Relaxed structures from a DFT study of interstitial As in SiC (P63mc)

They can include metastable forms and reference structures, such as a clean host or a free molecule. Learned potentials proposed many of the starting structures, and made any amorphous part.

A periodic cell (AsC48Si48, net moment 1 μB), relaxed in HSE06:
97
Lattice="0 0 10.0772 9.2335 5.3309 0 0 10.6619 0" pbc="T T T"
Si 0.004 0.015 0.006
Si 4.63 2.711 0.022
Si 6.181 5.379 0.01
Si 1.543 8.016 0.021
Si 4.622 8.046 0.001
Si 3.079 10.685 0.025
Si 6.135 10.707 0.001
Si 7.69 13.364 0.03
C 1.549 2.657 1.778
C 3.104 5.382 1.847
C 7.599 8.1 1.752
C 9.205 10.711 1.833
C 0.007 0.043 1.883
C 4.615 2.712 1.903
C 6.17 5.377 1.897
C 1.536 8.023 1.903
C 4.604 8.04 1.883
C 3.075 10.69 1.907
C 6.134 10.722 1.882
C 7.692 13.377 1.91
Si 1.531 4.449 2.221
Si 9.132 7.221 2.336
Si 3.074 1.805 2.518
Si 4.631 4.488 2.518
Si 7.716 4.507 2.538
Si 3.077 7.142 2.517
Si 6.154 7.163 2.505
Si 1.532 9.805 2.536
Si 4.612 9.81 2.521
Si 7.67 9.821 2.493
Si 6.151 12.491 2.527
Si 9.225 12.474 2.516
C 8.855 7.544 4.014
As 1.491 4.366 4.429
C 4.698 4.488 4.418
C 7.725 4.485 4.431
C 3.103 7.132 4.414
C 6.071 7.166 4.403
C 1.615 9.667 4.424
C 4.617 9.794 4.41
C 7.538 9.927 4.396
C 3.26 12.396 4.418
C 6.179 12.519 4.417
C 9.212 12.502 4.419
C 0.485 1.41 4.753
Si 6.217 5.405 5.036
Si 4.593 8.05 5.037
Si 7.532 8.159 4.978
Si 3.109 10.624 5.036
Si 6.067 10.77 5.04
Si 7.69 13.389 5.048
Si 4.693 2.724 5.05
Si 3.299 5.457 5.133
Si 1.567 7.948 5.055
Si 8.962 10.818 5.133
Si 0.087 10.428 5.156
Si 1.819 2.382 5.308
C 4.644 2.708 6.94
C 6.175 5.372 6.925
C 1.547 8.002 6.943
C 4.615 8.034 6.921
C 7.705 8.03 6.874
C 3.082 10.68 6.929
C 6.136 10.715 6.923
C 7.698 13.356 6.94
C 3.126 5.379 6.987
C 0.017 10.609 7.018
C 9.199 10.712 6.974
C 1.616 2.672 7.095
Si 0.007 3.578 7.533
Si 7.719 6.244 7.54
Si 6.151 8.933 7.528
Si 3.142 3.603 7.617
Si 6.176 3.599 7.574
Si 1.55 6.246 7.571
Si 4.662 6.277 7.587
Si 0.006 8.863 7.62
Si 3.082 8.906 7.572
Si 1.55 11.521 7.621
Si 4.609 11.591 7.574
Si 7.658 11.597 7.593
C 0.002 3.588 9.418
C 7.711 6.263 9.435
C 6.131 8.949 9.401
C 3.115 3.606 9.475
C 6.168 3.601 9.467
C 1.547 6.244 9.455
C 4.655 6.276 9.461
C 0.003 8.886 9.492
C 3.075 8.913 9.463
C 1.55 11.542 9.472
C 4.602 11.598 9.464
C 7.667 11.6 9.463
Si 1.559 2.674 10.005
Si 7.66 8.061 10.001
Si 9.209 10.701 10.033
Si 3.116 5.386 10.054

A periodic cell (AsC48Si48, charge -1), relaxed in HSE06:
97
Lattice="0 0 10.0772 9.2335 5.3309 0 0 10.6619 0" pbc="T T T"
Si 4.615 2.71 0.023
Si 6.173 5.381 0.016
Si 9.22 5.356 0.014
Si 1.532 8.024 0.025
Si 4.613 8.047 0.013
Si 3.064 10.69 0.031
Si 6.127 10.708 0.016
Si 7.687 13.369 0.027
C 1.556 2.67 1.791
C 3.102 5.383 1.842
C 7.625 8.07 1.776
C 9.198 10.709 1.837
C 4.611 2.708 1.902
C 6.16 5.377 1.901
C 9.212 5.377 1.879
C 1.531 8.034 1.905
C 4.603 8.04 1.893
C 3.065 10.693 1.913
C 6.136 10.715 1.894
C 7.691 13.372 1.907
Si 1.528 4.456 2.23
Si 4.627 4.482 2.519
Si 7.708 4.503 2.531
Si 3.072 7.146 2.518
Si 6.161 7.166 2.513
Si 9.198 7.21 2.474
Si 4.605 9.813 2.528
Si 7.675 9.794 2.51
Si 6.151 12.489 2.53
Si 9.228 12.475 2.518
Si 3.061 1.799 2.552
Si 1.513 9.837 2.57
C 8.894 7.676 4.134
C 0.658 1.308 4.342
As 1.515 4.359 4.434
C 4.713 4.484 4.421
C 7.741 4.495 4.426
C 3.115 7.124 4.415
C 6.077 7.164 4.414
C 1.643 9.626 4.443
C 4.625 9.792 4.416
C 7.534 9.922 4.41
C 3.339 12.392 4.431
C 6.209 12.525 4.42
C 9.225 12.493 4.423
Si 6.229 5.404 5.035
Si 4.597 8.049 5.039
Si 7.523 8.16 5.04
Si 3.114 10.625 5.043
Si 6.072 10.775 5.042
Si 7.714 13.401 5.046
Si 3.312 5.454 5.13
Si 1.58 7.93 5.063
Si 0.13 10.491 5.092
Si 8.972 10.802 5.127
Si 4.724 13.385 5.06
Si 1.793 2.308 5.191
C 4.641 2.709 6.947
C 6.168 5.371 6.927
C 4.606 8.034 6.929
C 7.665 8.039 6.925
C 3.08 10.678 6.94
C 6.129 10.718 6.931
C 7.695 13.363 6.94
C 1.573 2.654 7.009
C 3.118 5.377 6.985
C 1.54 8 6.951
C 0.003 10.647 6.968
C 9.191 10.709 6.974
Si 7.704 6.252 7.544
Si 9.225 8.901 7.525
Si 3.108 3.585 7.581
Si 6.169 3.602 7.579
Si 1.539 6.245 7.574
Si 4.653 6.274 7.589
Si 0.001 8.889 7.596
Si 3.074 8.907 7.577
Si 6.131 8.94 7.556
Si 1.538 11.532 7.596
Si 4.602 11.592 7.579
Si 7.654 11.6 7.592
C 7.698 6.263 9.434
C 9.227 8.918 9.416
C 6.122 8.951 9.425
C 1.534 0.886 9.461
C 3.093 3.597 9.452
C 6.159 3.602 9.471
C 1.536 6.246 9.459
C 4.645 6.276 9.463
C 3.067 8.915 9.469
C 4.594 11.598 9.47
C 7.66 11.601 9.465
C 9.23 14.232 9.476
Si 1.542 2.673 10.022
Si 3.104 5.379 10.049
Si 7.66 8.053 10.026
Si 9.201 10.698 10.039

A periodic cell (AsC48Si48, charge +1), relaxed in HSE06 with forces of up to 0.33 eV/Å left:
97
Lattice="0 0 10.0772 9.2335 5.3309 0 0 10.6619 0" pbc="T T T"
Si 4.626 2.708 0.029
Si 6.181 5.378 0.002
Si 1.545 8.014 0.009
Si 3.083 10.684 0.021
Si 7.685 13.363 0.018
C 1.493 2.643 1.81
C 7.604 8.098 1.76
C 9.2 10.714 1.833
C 4.593 2.706 1.913
C 3.097 5.372 1.851
C 6.167 5.376 1.893
C 1.536 8.008 1.892
C 4.602 8.037 1.883
C 0.002 10.65 1.863
C 3.071 10.692 1.905
C 6.124 10.719 1.876
C 7.679 13.361 1.899
Si 1.519 4.448 2.219
Si 9.084 7.124 2.292
Si 3.044 1.803 2.527
Si 4.627 4.485 2.518
Si 7.701 4.477 2.522
Si 3.079 7.133 2.514
Si 6.147 7.162 2.496
Si 1.548 9.779 2.517
Si 4.608 9.81 2.519
Si 7.658 9.839 2.479
Si 6.134 12.485 2.523
Si 9.221 12.474 2.511
C 8.793 7.38 4.027
As 1.499 4.397 4.436
C 4.713 4.493 4.419
C 7.742 4.475 4.414
C 3.136 7.122 4.412
C 6.144 7.182 4.4
C 1.656 9.636 4.4
C 4.626 9.804 4.408
C 7.56 9.965 4.387
C 3.171 12.411 4.439
C 6.151 12.523 4.414
C 9.217 12.516 4.415
C 0.456 1.417 4.794
Si 6.244 5.408 5.034
Si 4.627 8.056 5.034
Si 7.564 8.243 5.011
Si 3.112 10.626 5.041
Si 6.07 10.782 5.042
Si 7.679 13.387 5.042
Si 4.66 2.728 5.056
Si 3.325 5.455 5.147
Si 1.592 7.932 5.051
Si 0.135 10.373 5.095
Si 8.976 10.85 5.144
Si 1.766 2.435 5.39
C 4.638 2.715 6.944
C 6.186 5.379 6.92
C 1.558 8.006 6.935
C 4.63 8.039 6.917
C 7.722 8.054 6.884
C 3.086 10.685 6.93
C 6.14 10.723 6.923
C 7.698 13.363 6.93
C 3.135 5.382 6.994
C 0.031 10.631 6.966
C 9.206 10.724 6.98
C 1.619 2.69 7.154
Si 7.73 6.253 7.524
Si 6.154 8.946 7.534
Si 0.011 3.601 7.565
Si 3.152 3.613 7.647
Si 6.178 3.604 7.571
Si 1.558 6.254 7.574
Si 4.672 6.284 7.589
Si 0.012 8.871 7.593
Si 3.091 8.91 7.568
Si 1.558 11.523 7.63
Si 4.611 11.597 7.575
Si 7.661 11.607 7.594
C 7.716 6.265 9.425
C 6.132 8.949 9.405
C 9.23 8.929 9.437
C 3.108 3.605 9.503
C 6.162 3.601 9.465
C 1.549 6.244 9.454
C 4.655 6.276 9.461
C 0.002 8.884 9.468
C 3.077 8.913 9.459
C 1.547 11.539 9.478
C 4.601 11.601 9.463
C 7.665 11.601 9.46
Si 1.544 2.671 10.018
Si 7.659 8.064 9.999
Si 9.208 10.712 10.034
Si 0.001 0 10.061
Si 3.116 5.388 10.059
Si 4.621 8.046 10.075
Si 6.132 10.71 10.072

A periodic cell (AsC48Si48, charge +1), relaxed in HSE06 with forces of up to 0.30 eV/Å left:
97
Lattice="0 0 10.0772 9.2335 5.3309 0 0 10.6619 0" pbc="T T T"
Si 4.63 2.708 0.02
Si 6.176 5.376 0.007
Si 1.542 8.019 0.018
Si 3.08 10.685 0.022
Si 7.688 13.363 0.025
C 1.538 2.668 1.799
C 3.107 5.387 1.846
C 7.604 8.094 1.757
C 9.199 10.715 1.831
C 4.611 2.713 1.904
C 6.168 5.377 1.896
C 9.232 5.369 1.878
C 1.534 8.026 1.901
C 4.602 8.044 1.879
C 3.072 10.693 1.907
C 6.128 10.723 1.877
C 7.688 13.375 1.906
Si 1.534 4.47 2.21
Si 9.138 7.201 2.284
Si 3.076 1.806 2.52
Si 4.631 4.488 2.516
Si 7.708 4.496 2.534
Si 3.077 7.147 2.514
Si 6.138 7.161 2.493
Si 1.534 9.804 2.533
Si 4.61 9.812 2.519
Si 7.657 9.834 2.478
Si 6.148 12.491 2.524
Si 9.223 12.478 2.514
C 8.824 7.447 4.023
As 1.506 4.396 4.423
C 4.702 4.484 4.417
C 7.733 4.485 4.432
C 3.114 7.137 4.413
C 6.096 7.155 4.396
C 1.615 9.675 4.422
C 4.624 9.793 4.408
C 7.562 9.916 4.388
C 3.238 12.399 4.423
C 6.176 12.512 4.414
C 9.213 12.505 4.417
C 0.472 1.425 4.783
Si 6.22 5.394 5.042
Si 4.608 8.047 5.036
Si 7.513 8.177 5.011
Si 3.115 10.623 5.041
Si 6.078 10.764 5.038
Si 7.688 13.386 5.048
Si 4.688 2.719 5.054
Si 3.323 5.465 5.143
Si 1.571 7.949 5.054
Si 8.97 10.829 5.141
Si 0.095 10.416 5.171
Si 1.818 2.407 5.319
C 4.642 2.706 6.94
C 6.177 5.371 6.926
C 1.55 8.004 6.94
C 4.622 8.033 6.918
C 7.709 8.031 6.881
C 3.084 10.68 6.931
C 6.14 10.712 6.92
C 7.699 13.357 6.938
C 3.128 5.378 6.988
C 0.02 10.612 7.022
C 9.202 10.714 6.976
C 1.614 2.673 7.098
Si 0.008 3.583 7.542
Si 7.718 6.24 7.544
Si 6.149 8.936 7.534
Si 3.146 3.603 7.623
Si 6.176 3.596 7.574
Si 1.552 6.25 7.572
Si 4.665 6.278 7.589
Si 0.008 8.861 7.619
Si 3.084 8.904 7.57
Si 1.556 11.52 7.627
Si 4.611 11.589 7.574
Si 7.659 11.599 7.593
C 7.707 6.261 9.435
C 6.129 8.948 9.404
C 9.232 8.918 9.423
C 3.112 3.604 9.482
C 6.166 3.6 9.466
C 1.546 6.247 9.455
C 4.651 6.275 9.46
C 0.001 8.887 9.49
C 3.073 8.915 9.461
C 1.549 11.548 9.477
C 4.602 11.597 9.463
C 7.668 11.599 9.461
Si 1.556 2.679 10.01
Si 7.655 8.058 9.996
Si 9.21 10.705 10.029
Si 0 0.014 10.072
Si 3.113 5.388 10.052
Si 4.618 8.046 10.072
Si 6.134 10.708 10.071

A periodic cell (AsC48Si48, charge +2, net moment 1 μB), relaxed in DD-RSH-CAM with forces of up to 0.37 eV/Å left:
97
Lattice="0 0 10.0772 9.2335 5.3309 0 0 10.6619 0" pbc="T T T"
Si 4.628 2.707 0.018
Si 6.174 5.374 0.004
Si 1.545 8.018 0.011
Si 3.084 10.682 0.017
Si 7.683 13.364 0.019
C 1.532 2.664 1.796
C 3.106 5.384 1.841
C 7.619 8.084 1.78
C 9.201 10.716 1.83
C 4.607 2.71 1.903
C 6.166 5.373 1.894
C 9.231 5.359 1.883
C 1.535 8.021 1.896
C 4.606 8.04 1.881
C 3.074 10.69 1.902
C 6.13 10.718 1.878
C 7.686 13.369 1.901
Si 1.533 4.469 2.202
Si 9.146 7.179 2.257
Si 3.074 1.802 2.505
Si 4.627 4.487 2.512
Si 7.699 4.482 2.523
Si 3.08 7.143 2.509
Si 6.139 7.155 2.49
Si 1.542 9.793 2.516
Si 4.612 9.809 2.515
Si 7.661 9.839 2.477
Si 6.145 12.486 2.519
Si 9.222 12.477 2.51
C 8.89 7.458 4.052
As 1.504 4.403 4.42
C 4.701 4.487 4.415
C 7.723 4.475 4.421
C 3.121 7.141 4.409
C 6.133 7.155 4.395
C 1.616 9.691 4.409
C 4.626 9.793 4.406
C 7.574 9.911 4.391
C 3.201 12.391 4.414
C 6.163 12.503 4.411
C 9.212 12.511 4.415
C 0.447 1.415 4.818
Si 4.677 2.721 5.05
Si 6.222 5.388 5.045
Si 4.619 8.051 5.037
Si 7.516 8.196 5.043
Si 3.12 10.62 5.045
Si 6.078 10.758 5.041
Si 7.676 13.377 5.046
Si 3.324 5.469 5.145
Si 1.575 7.953 5.051
Si 8.975 10.839 5.149
Si 0.079 10.361 5.16
Si 1.832 2.44 5.353
C 4.634 2.708 6.935
C 6.175 5.372 6.925
C 1.549 8.013 6.934
C 4.625 8.035 6.918
C 7.71 8.037 6.895
C 3.084 10.682 6.929
C 6.141 10.714 6.922
C 7.695 13.36 6.933
C 3.126 5.382 6.988
C 0.015 10.636 7.001
C 9.202 10.718 6.981
C 1.602 2.675 7.116
Si 7.707 6.245 7.55
Si 6.145 8.942 7.545
Si 0.002 3.597 7.559
Si 3.146 3.61 7.627
Si 6.171 3.598 7.573
Si 1.552 6.256 7.571
Si 4.664 6.28 7.591
Si 0.003 8.864 7.611
Si 3.086 8.906 7.57
Si 1.56 11.519 7.633
Si 4.612 11.592 7.573
Si 7.657 11.603 7.596
C 7.708 6.263 9.439
C 6.135 8.947 9.416
C 9.231 8.924 9.433
C 3.107 3.605 9.482
C 6.162 3.6 9.463
C 1.546 6.248 9.452
C 4.654 6.276 9.459
C 0.001 8.891 9.482
C 3.077 8.913 9.459
C 1.546 11.542 9.479
C 4.602 11.598 9.46
C 7.665 11.602 9.46
Si 1.553 2.676 10.001
Si 3.115 5.391 10.047
Si 7.661 8.059 10.004
Si 9.207 10.713 10.028
Si 9.232 5.341 10.067
Si 4.619 8.044 10.074
Si 6.134 10.711 10.072

A periodic cell (AsC48Si48, charge +1, net moment 2 μB), relaxed in DD-RSH-CAM with forces of up to 0.25 eV/Å left:
97
Lattice="0 0 10.0772 9.2335 5.3309 0 0 10.6619 0" pbc="T T T"
Si 4.627 2.709 0.018
Si 9.232 5.346 0.002
Si 6.177 5.376 0.006
Si 1.543 8.017 0.021
Si 3.08 10.684 0.022
Si 7.686 13.364 0.028
C 1.547 2.672 1.787
C 3.107 5.388 1.841
C 7.607 8.093 1.761
C 9.2 10.715 1.829
C 4.611 2.713 1.902
C 6.167 5.376 1.896
C 9.231 5.381 1.891
C 1.534 8.027 1.904
C 4.603 8.043 1.88
C 3.071 10.693 1.907
C 6.128 10.723 1.878
C 7.689 13.375 1.908
Si 1.536 4.471 2.208
Si 9.151 7.22 2.293
Si 3.077 1.806 2.517
Si 4.629 4.489 2.515
Si 7.707 4.495 2.534
Si 3.078 7.147 2.514
Si 6.14 7.16 2.492
Si 1.532 9.806 2.538
Si 4.609 9.812 2.518
Si 7.657 9.836 2.48
Si 6.148 12.491 2.525
Si 9.223 12.478 2.515
C 8.857 7.514 4.032
As 1.505 4.39 4.424
C 4.702 4.484 4.417
C 7.728 4.481 4.431
C 3.112 7.136 4.413
C 6.099 7.152 4.396
C 1.61 9.676 4.427
C 4.623 9.79 4.407
C 7.557 9.917 4.391
C 3.248 12.395 4.418
C 6.178 12.509 4.415
C 9.214 12.504 4.418
C 0.473 1.406 4.763
Si 6.22 5.392 5.042
Si 4.607 8.046 5.035
Si 7.513 8.175 5.014
Si 3.114 10.621 5.04
Si 6.075 10.763 5.038
Si 7.688 13.384 5.049
Si 4.691 2.719 5.052
Si 3.32 5.463 5.141
Si 1.57 7.951 5.057
Si 8.968 10.828 5.141
Si 0.083 10.414 5.174
Si 1.819 2.393 5.305
C 4.643 2.705 6.938
C 6.176 5.369 6.926
C 1.548 8.003 6.943
C 4.621 8.032 6.918
C 7.706 8.03 6.884
C 3.083 10.679 6.93
C 6.139 10.712 6.921
C 7.699 13.356 6.94
C 3.127 5.377 6.987
C 0.016 10.608 7.025
C 9.2 10.712 6.978
C 1.609 2.668 7.087
Si 0.007 3.581 7.54
Si 7.716 6.239 7.545
Si 6.147 8.935 7.535
Si 3.142 3.599 7.614
Si 6.175 3.596 7.575
Si 1.552 6.248 7.571
Si 4.664 6.276 7.589
Si 0.006 8.859 7.625
Si 3.083 8.904 7.571
Si 1.553 11.517 7.625
Si 4.61 11.589 7.572
Si 7.657 11.598 7.594
C -0.001 3.589 9.422
C 7.708 6.263 9.438
C 6.131 8.948 9.406
C 3.11 3.605 9.473
C 6.165 3.599 9.467
C 1.546 6.246 9.454
C 4.654 6.276 9.46
C 0.001 8.887 9.497
C 3.074 8.913 9.462
C 1.547 11.544 9.476
C 4.6 11.598 9.462
C 7.665 11.601 9.462
Si 1.557 2.677 10.002
Si 3.115 5.388 10.047
Si 7.657 8.06 9.999
Si 9.207 10.707 10.028
Si 4.619 8.046 10.073
Si 6.132 10.709 10.072

A periodic cell (AsC48Si48, net moment 1 μB), relaxed in DD-RSH-CAM:
97
Lattice="0 0 10.0772 9.2335 5.3309 0 0 10.6619 0" pbc="T T T"
Si 0.004 0.015 0.006
Si 4.63 2.711 0.022
Si 6.182 5.379 0.01
Si 1.543 8.016 0.022
Si 4.622 8.046 0.001
Si 3.08 10.685 0.025
Si 6.135 10.707 0.001
Si 7.69 13.364 0.03
C 1.548 2.656 1.777
C 3.104 5.382 1.846
C 7.599 8.1 1.752
C 9.204 10.712 1.831
C 0.007 0.044 1.884
C 4.615 2.712 1.903
C 6.17 5.377 1.898
C 1.536 8.023 1.903
C 4.604 8.04 1.884
C 3.075 10.69 1.908
C 6.134 10.722 1.883
C 7.692 13.377 1.91
Si 1.531 4.449 2.218
Si 9.132 7.222 2.335
Si 3.074 1.805 2.517
Si 4.631 4.488 2.518
Si 7.715 4.507 2.538
Si 3.077 7.142 2.517
Si 6.154 7.162 2.505
Si 1.533 9.805 2.535
Si 4.612 9.81 2.521
Si 7.67 9.822 2.492
Si 6.151 12.491 2.527
Si 9.225 12.474 2.515
C 8.855 7.541 4.016
As 1.489 4.364 4.429
C 4.698 4.488 4.418
C 7.725 4.485 4.431
C 3.103 7.132 4.414
C 6.071 7.166 4.403
C 1.615 9.667 4.424
C 4.617 9.794 4.41
C 7.537 9.927 4.395
C 3.261 12.395 4.418
C 6.179 12.519 4.417
C 9.212 12.503 4.418
C 0.485 1.409 4.753
Si 4.693 2.723 5.05
Si 6.217 5.405 5.036
Si 4.593 8.05 5.037
Si 7.531 8.159 4.978
Si 3.11 10.624 5.036
Si 6.067 10.77 5.039
Si 7.69 13.39 5.047
Si 3.299 5.457 5.134
Si 1.568 7.948 5.054
Si 8.961 10.82 5.133
Si 0.087 10.427 5.156
Si 1.821 2.379 5.31
C 4.643 2.708 6.939
C 6.175 5.372 6.925
C 1.547 8.002 6.943
C 4.615 8.034 6.921
C 7.705 8.029 6.874
C 3.082 10.681 6.929
C 6.136 10.714 6.923
C 7.698 13.356 6.94
C 3.126 5.379 6.987
C 0.016 10.609 7.019
C 9.198 10.712 6.975
C 1.616 2.671 7.096
Si 0.007 3.578 7.533
Si 7.718 6.243 7.54
Si 6.15 8.934 7.528
Si 3.142 3.602 7.618
Si 6.176 3.599 7.574
Si 1.55 6.247 7.57
Si 4.662 6.277 7.588
Si 0.006 8.863 7.62
Si 3.082 8.906 7.572
Si 1.55 11.52 7.622
Si 4.609 11.591 7.574
Si 7.657 11.598 7.593
C 0.002 3.589 9.418
C 7.712 6.264 9.435
C 6.131 8.949 9.401
C 3.116 3.607 9.475
C 6.169 3.601 9.467
C 1.547 6.245 9.455
C 4.655 6.277 9.461
C 0.003 8.886 9.492
C 3.075 8.913 9.463
C 1.55 11.541 9.472
C 4.603 11.599 9.464
C 7.667 11.6 9.463
Si 1.56 2.673 10.004
Si 7.659 8.062 10.002
Si 9.209 10.702 10.032
Si 3.117 5.386 10.054

A periodic cell (AsC48Si48, charge -1), relaxed in DD-RSH-CAM:
97
Lattice="0 0 10.0772 9.2335 5.3309 0 0 10.6619 0" pbc="T T T"
Si 4.615 2.71 0.023
Si 6.173 5.381 0.016
Si 9.22 5.356 0.014
Si 1.532 8.024 0.025
Si 4.614 8.048 0.013
Si 3.064 10.69 0.031
Si 6.127 10.708 0.016
Si 7.687 13.369 0.027
C 1.556 2.669 1.791
C 3.102 5.384 1.841
C 7.627 8.07 1.777
C 9.197 10.71 1.836
C 4.611 2.708 1.903
C 6.16 5.377 1.902
C 9.212 5.377 1.879
C 1.531 8.035 1.905
C 4.603 8.04 1.893
C 3.065 10.693 1.913
C 6.136 10.715 1.894
C 7.691 13.373 1.907
Si 1.528 4.456 2.228
Si 4.627 4.482 2.519
Si 7.708 4.503 2.531
Si 3.072 7.146 2.517
Si 6.162 7.166 2.513
Si 9.198 7.21 2.472
Si 4.605 9.813 2.528
Si 7.675 9.795 2.509
Si 6.15 12.489 2.53
Si 9.228 12.475 2.518
Si 3.062 1.799 2.552
Si 1.513 9.837 2.569
C 8.893 7.674 4.135
C 0.656 1.309 4.343
As 1.512 4.356 4.434
C 4.713 4.484 4.421
C 7.741 4.495 4.426
C 3.115 7.124 4.415
C 6.078 7.164 4.415
C 1.642 9.627 4.443
C 4.626 9.791 4.417
C 7.533 9.921 4.41
C 3.34 12.391 4.431
C 6.21 12.525 4.421
C 9.225 12.494 4.423
Si 6.228 5.403 5.035
Si 4.597 8.049 5.039
Si 7.522 8.16 5.04
Si 3.114 10.624 5.043
Si 6.072 10.775 5.041
Si 7.714 13.401 5.045
Si 3.312 5.454 5.131
Si 1.58 7.931 5.063
Si 0.129 10.49 5.093
Si 8.971 10.804 5.128
Si 4.724 13.385 5.06
Si 1.796 2.305 5.193
C 4.641 2.709 6.947
C 6.168 5.371 6.927
C 4.606 8.034 6.928
C 7.665 8.039 6.924
C 3.08 10.678 6.939
C 6.129 10.718 6.93
C 7.694 13.363 6.94
C 1.573 2.653 7.01
C 3.118 5.377 6.986
C 1.54 8.001 6.951
C 0.003 10.647 6.968
C 9.19 10.71 6.975
Si 7.704 6.251 7.545
Si 9.225 8.901 7.525
Si 3.109 3.585 7.582
Si 6.169 3.602 7.579
Si 1.539 6.245 7.574
Si 4.653 6.274 7.59
Si 0 8.889 7.596
Si 3.074 8.907 7.577
Si 6.131 8.94 7.556
Si 1.538 11.531 7.597
Si 4.602 11.592 7.579
Si 7.654 11.6 7.593
C 7.698 6.263 9.435
C 9.227 8.918 9.416
C 6.122 8.951 9.425
C 1.534 0.885 9.461
C 3.093 3.597 9.453
C 6.159 3.603 9.471
C 1.537 6.246 9.458
C 4.645 6.276 9.463
C 3.067 8.915 9.469
C 4.595 11.598 9.47
C 7.66 11.602 9.465
C 9.23 14.232 9.476
Si 1.542 2.672 10.021
Si 3.105 5.38 10.049
Si 7.66 8.054 10.026
Si 9.2 10.698 10.038

A periodic cell (AsC48Si48, charge +1), relaxed in DD-RSH-CAM with forces of up to 0.38 eV/Å left:
97
Lattice="0 0 10.0772 9.2335 5.3309 0 0 10.6619 0" pbc="T T T"
Si 4.626 2.709 0.029
Si 6.182 5.378 0.002
Si 1.545 8.014 0.009
Si 3.083 10.684 0.022
Si 7.685 13.364 0.018
C 1.493 2.642 1.807
C 3.098 5.373 1.849
C 7.605 8.098 1.761
C 9.199 10.715 1.831
C 4.593 2.706 1.913
C 6.167 5.375 1.893
C 1.536 8.008 1.892
C 4.603 8.037 1.884
C 0.003 10.651 1.864
C 3.072 10.691 1.906
C 6.125 10.719 1.877
C 7.679 13.361 1.899
Si 1.519 4.448 2.212
Si 9.085 7.124 2.292
Si 3.043 1.803 2.526
Si 4.627 4.484 2.518
Si 7.7 4.477 2.523
Si 3.079 7.132 2.514
Si 6.148 7.162 2.497
Si 1.548 9.779 2.517
Si 4.609 9.81 2.519
Si 7.659 9.839 2.479
Si 6.134 12.485 2.524
Si 9.22 12.474 2.511
C 8.793 7.378 4.028
As 1.497 4.395 4.434
C 4.714 4.492 4.418
C 7.741 4.475 4.414
C 3.136 7.123 4.412
C 6.143 7.182 4.4
C 1.655 9.637 4.4
C 4.626 9.804 4.409
C 7.558 9.963 4.388
C 3.171 12.408 4.438
C 6.15 12.523 4.415
C 9.216 12.518 4.414
C 0.456 1.415 4.795
Si 6.244 5.408 5.035
Si 4.626 8.057 5.034
Si 7.563 8.241 5.011
Si 3.113 10.625 5.041
Si 6.07 10.782 5.042
Si 7.678 13.387 5.042
Si 4.66 2.728 5.056
Si 3.328 5.457 5.148
Si 1.592 7.932 5.051
Si 0.134 10.372 5.096
Si 8.971 10.853 5.145
Si 1.768 2.431 5.392
C 4.638 2.715 6.944
C 6.185 5.379 6.92
C 1.558 8.007 6.935
C 4.63 8.039 6.917
C 7.722 8.054 6.884
C 3.087 10.685 6.93
C 6.14 10.723 6.923
C 7.698 13.363 6.931
C 3.135 5.382 6.995
C 0.03 10.632 6.967
C 9.205 10.725 6.981
C 1.619 2.689 7.155
Si 7.729 6.252 7.525
Si 6.154 8.946 7.534
Si 0.011 3.601 7.564
Si 3.152 3.613 7.646
Si 6.177 3.604 7.571
Si 1.558 6.255 7.573
Si 4.672 6.284 7.589
Si 0.011 8.871 7.593
Si 3.091 8.91 7.569
Si 1.559 11.522 7.63
Si 4.612 11.597 7.575
Si 7.66 11.608 7.594
C 7.716 6.266 9.426
C 6.133 8.949 9.405
C 9.23 8.929 9.436
C 3.109 3.606 9.502
C 6.162 3.601 9.465
C 1.549 6.244 9.453
C 4.656 6.277 9.461
C 0.002 8.884 9.468
C 3.078 8.913 9.46
C 1.547 11.538 9.478
C 4.601 11.601 9.463
C 7.665 11.602 9.46
Si 1.544 2.671 10.015
Si 7.66 8.065 10
Si 9.208 10.712 10.032
Si 0.002 0 10.062
Si 3.117 5.388 10.058
Si 4.622 8.046 10.076
Si 6.132 10.71 10.072
